DFT results

We ran DFT (PBEsol) on the (001) surface of Pb3SSe2 (Immm) (19.2 Å film) and found that its electron affinity is 4.34 eV.
We ran PBE0@PBE on a two-dimensional crystal of ordered Sb2S1.5Se1.5 (Pmn21) (2 layers) and found that its electron affinity is 3.79 eV.
We ran DFT (r2SCAN) on a CdHgSTe(11-20) slab (R3m) (8.9 Å film) and found that its electron affinity is 4.33 eV.
We ran optB88-vdW on a SnCd2F6(100) slab (I4/mmm) (5.9 Å film) and found that its electron affinity is 4.40 eV.
We ran DFT (PBEsol) on a CsCaBr3(10-10) slab (P63/mmc) (20.0 Å film) and found that its electron affinity is 1.91 eV.
When an AlN(110) slab (F-43m) (9.3 Å film) is calculated with DFT (r2SCAN), the electron affinity is 2.69 eV. Measurements on AlN (phase not stated) find an electron affinity of 1.9 eV (clean surface, approximate).
We ran DFT (PBE) on the (100) surface of scrutinyite (PbO2) (5.1 Å film) and found that its electron affinity is 7.07 eV.
We ran PBE+D3(BJ) on a two-dimensional crystal of MoSeS (C2/m) (2 layers) and found that its electron affinity is 4.07 eV.
When a film with its surfaces parallel to the (001) planes of LiBr (about 14 Å thick, with Na for the outermost Li) is calculated with DFT (PBEsol), the electron affinity is 1.43 eV.
When the (11-20) surface of Zr2IrAuSn2 (R3m) (4.5 Å film) is calculated with DFT (r2SCAN), the electron affinity is 3.91 eV.
When a two-dimensional crystal of ordered In0.5Ga0.5Se (P63mc) (3 layers) is calculated with PBE+D3(BJ) (remark: doubtful), the electron affinity is 4.91 eV.
When a sheet of GeC is calculated with DFT (r2SCAN), the electron affinity is 2.65 eV.
We ran PBE+D3(BJ) on a sheet of In2SeS (P3m1) (2 layers) (remark: doubtful) and found that its electron affinity is 4.52 eV.
When an ordered In0.5Ga0.5As(100) slab (C2) (8.4 Å film) is calculated with DFT (PBE), the electron affinity is 4.00 eV.
We ran HSE06@PBE on a MgCd2ZnS4(11-20) slab (P3m1) (6.0 Å film) and found that its electron affinity is 3.39 eV.
We ran hybrid DFT (HSE06) on an ordered InP0.5As0.5(11-20) slab (R3m) (10.6 Å film) and found that its electron affinity is 3.88 eV.
When an InGa2Al2Sb5(11-20) slab (R3m) (8.9 Å film) is calculated with DFT (LDA), the electron affinity is 4.13 eV.
We ran DFT (PBEsol) on a two-dimensional crystal of Bi4Sb2Te9 and found that its electron affinity is 4.41 eV.
When a film with its surfaces parallel to the (110) planes of K2SiF6 (about 12 Å thick) is calculated with DFT (r2SCAN), the electron affinity is 1.01 eV.
We ran DFT (PBE) on an ordered Ga0.6Al0.4As(11-20) slab (R3m) (6.1 Å film) and found that its electron affinity is 4.82 eV.
When an ordered Hf0.5Ti0.5O2(001) slab (P2/c) (10.1 Å film) is calculated with WC, the electron affinity is 3.69 eV.
When a B1 GaN(001) slab (12.7 Å film) is calculated with HSE06@PBE, the electron affinity is 4.17 eV. Measurements on GaN (wurtzite, P63mc) find an electron affinity of 4.1 eV (298 K).
We ran PBE+D3 on a two-dimensional crystal of ordered GaTe0.5Se0.5 (P3m1) (3 layers) (remark: doubtful) and found that its electron affinity is 4.47 eV.
We ran DFT (PBEsol) on a CaCuP(11-20) slab (P63/mmc) (4.0 Å film) and found that its electron affinity is 2.90 eV.